Calculated properties

[r2SCAN ΔSCF on r2SCAN+rVV10 geometries] hydroxylated bixbyite In2O3(111), with 3.4 bridging OH per nm², O atom (in C9H21O3Ti; bonded to C and Ti) of the adsorbed product of the step O-H* + Ti(OiPr)4 → O-Ti(OiPr)3* + iPrOH, coverage 0.56 per nm² (remark: its lab check passed, but had no case like this; the product may have lower forms): O 1s binding energy (referenced to the vacuum level of the adsorbate-free surface, calibrated to one measured line) = 536.10 eV, binding energy offset of the oxygen 1s photoemission peak from the substrate's own peak = 2.23 eV, initial-state O 1s chemical shift referenced to the substrate signal = 1.26 eV, final-state contribution to the O 1s core-level shift relative to the substrate peak = 0.97 eV
[PBEsol ΔSCF on r2SCAN+rVV10 geometries] bare Pd(111), O atom (bonded to H and C) of intact adsorbed HCOOH, coverage 0.95 per nm²: O 1s binding energy (referenced to the Fermi level, calibrated to one measured line) = 533.00 eV
[HSE06 ΔSCF on r2SCAN+rVV10 geometries] amorphous SiO2 with 2.1 OSiMe3 and 2.1 OH per nm², O atom (in C11H20O2; bonded to C, and to Si of the surface; accepting an H bond from O) of reacted 2,2,6,6-tetramethyl-3,5-heptanedione (enol) (turned into C12H23O2 (with CH3 from the slab, on Si)), coverage 0.69 per nm² (remark: its lab check passed, but had no case like this; one small patch, and a learned potential made the glass; the surface is metastable, as it has a lower form; other products may be lower): O 1s binding energy (referenced to the vacuum level of the adsorbate-free surface, calibrated to one measured line) = 536.49 eV, binding energy offset of the oxygen 1s photoemission peak from the substrate's own peak = -1.06 eV
[HSE06 ΔSCF on r2SCAN+rVV10 geometries] hydroxylated hexagonal La2O3(0001) surface at a coverage of 10.0 OH nm⁻², surface O atom (bonded to 5 La; 3.3 Å below the adsorbate-free surface's top heavy atom) beside the adsorbed product of the step O-H* + AlCl3 → O-AlCl2* + HCl, adsorption density 0.83 nm⁻² (remark: its lab check passed, but had no case like this; one of several forms of this termination; the surface is metastable, as it has a lower form; the product may have lower forms; a little less sure, as it converged slowly): O 1s binding energy (referenced to the vacuum level of the adsorbate-free surface, calibrated to one measured line) = 531.51 eV
[LAK ΔSCF on r2SCAN geometries] a-Al2O3 between two Mo(110) contacts (6.2 extra O/nm²), O atom (bonded to 3 Al at 1.76 to 2.01 Å; 3.5 Å from the defect's centre; 3.5 Å into the amorphous Al2O3 from the electrode's outer plane) at La on Al's site (2.4 Å into the amorphous Al2O3 from the electrode's outer plane) in a stack (remark: atoms' shifts narrowly missed their lab check; one small model of the interface; the stack has a lower, rebuilt form; the oxide's binding energies are probably too high): O 1s BE (vs. EF, calibrated to one measured line) = 531.91 eV
[r2SCAN ΔSCF on r2SCAN+rVV10 geometries] α-Al2O3(1-102) after hydroxylation, with 4.1 OH/nm² in terminal and 4.1 OH/nm² in bridging positions, surface O atom (bonded to 2 H and Al; donating an H bond to Cl; 0.2 Å above the adsorbate-free surface's top heavy atom) beside intact adsorbed HfCl4, adsorption density 0.82 nm⁻² (remark: its lab check passed, but had no case like this; a bond of the surface opens): O 1s binding energy (referenced to the vacuum level of the adsorbate-free surface, calibrated to one measured line) = 539.23 eV, binding energy offset of the oxygen 1s photoemission peak from the substrate's own peak = 3.41 eV, initial-state O 1s chemical shift referenced to the substrate signal = 2.18 eV, final-state contribution to the O 1s core-level shift relative to the substrate peak = 1.23 eV
[r2SCAN ΔSCF on r2SCAN+rVV10 geometries] surface-hydroxylated m-HfO2(-111) (2.3 OH_t and 2.3 OH_br per nm²), surface O atom (bonded to 3 Hf, and to Ta of the adsorbate; 1.3 Å below the adsorbate-free surface's top heavy atom) beside the adsorbed product of the step O-H* + Ta(NtBu)(NEt2)3 → O-Ta(NtBu)(NEt2)2* + HNEt2, adsorption density 0.76 nm⁻² (remark: its lab check passed, but had no case like this; the product may have lower forms): O 1s binding energy (referenced to the vacuum level of the adsorbate-free surface, calibrated to one measured line) = 535.19 eV, binding energy offset of the oxygen 1s photoemission peak from the substrate's own peak = -0.01 eV, initial-state O 1s chemical shift referenced to the substrate signal = 0.05 eV, final-state contribution to the O 1s core-level shift relative to the substrate peak = -0.06 eV
[PBEsol ΔSCF on r2SCAN+rVV10 geometries] hydroxyl-terminated beta-Ga2O3 (010) surface carrying 5.8 OH/nm² at terminal sites and 5.8 OH/nm² at bridging sites, surface O atom (bonded to 2 H and Ga; donating 2 H bonds to O; 0.5 Å below the adsorbate-free surface's top heavy atom) beside the adsorbed product of the step O-GaMe2* → O-Ga(CH2)* + CH4 (earlier: GaMe3 binds at O-H and loses Me as CH4), adsorption density 0.73 nm⁻² (remark: its lab check passed, but had no case like this; the product may have lower forms): O 1s binding energy (referenced to the vacuum level of the adsorbate-free surface, calibrated to one measured line) = 537.69 eV, binding energy offset of the oxygen 1s photoemission peak from the substrate's own peak = 1.92 eV
[PBEsol ΔSCF on r2SCAN+rVV10 geometries] W(110)-(2×1) with 0.5 ML of O in threefold hollow sites, O atom (in CH2O; bonded to H and C; donating an H bond to O) of reacted HCOOH (split into CH2O (on W) and O (on W)), adsorption density 0.88 nm⁻² (remark: its lab check passed, but had no case like this; other products may be lower): O 1s binding energy (referenced to the Fermi level, calibrated to one measured line) = 532.20 eV
[r2SCAN ΔSCF on r2SCAN+rVV10 geometries] p(2×2)-O/Ir(111) (0.25 ML, fcc hollow), surface O atom (bonded to Ir, and to Mo of the adsorbate; 0.8 Å above the adsorbate-free surface's top heavy atom) beside intact adsorbed MoCl5, adsorption density 0.98 nm⁻² (remark: its lab check passed, but had no case like this; may be in another magnetic state; at best metastable, as a reacted form is lower; a bond of the surface opens): O 1s binding energy (referenced to the Fermi level, calibrated to one measured line) = 530.03 eV
[r2SCAN ΔSCF] amorphous HfO2 between W(110) electrodes with 6.2 more O per nm², O atom (bonded to 2 W at 2.14 to 2.15 Å and 2 Hf at 2.26 to 2.40 Å; 3.1 Å from the defect's centre; 1.5 Å into the amorphous HfO2 from the electrode's outer plane) at N on O's site (1.3 Å outside the electrode's outer plane) in a stack (remark: atoms' shifts narrowly missed their lab check; one small model of the interface; the stack has a lower, rebuilt form; the oxide's binding energies are probably too high): O 1s BE (vs. EF, calibrated to one measured line) = 530.89 eV
[r2SCAN ΔSCF on r2SCAN+rVV10 geometries] bare InP(110) surface, O atom (bonded to O, and to In of the surface) of intact adsorbed O2, adsorption density 0.68 nm⁻² (remark: its lab check passed, but had no case like this; a bond of the surface opens; less sure, as electrons probably drifted into a level that the hole pulls down): O 1s binding energy (referenced to the vacuum level of the adsorbate-free surface, calibrated to one measured line) = 535.78 eV